Simulation summary

ordered Cs$_{0.375}$Na$_{0.625}$Te in Cm by SG4 (remark: doubtful: the cell and its end members may not have kept one structure) → energy of mixing from NaTe and CsTe in the Pbam structure 34.53 meV/atom